Simulation summary

C$_8$H$_{10}$BaN$_4$O$_8$ (P$\bar{1}$); r²SCAN+rVV10; average electron effective mass 2.40 m_e